First-principles data

Ca1 Mn2 O6 Y1 (P21/m) by r2SCAN+U => site magnetic moment (max.) 3.15 μ_B, Js 0.75 T, magnitude of the spin polarization at the Fermi level 100 %, energetic preference for ferromagnetism over the lowest-lying alternative ordering 41 meV per magnetic atom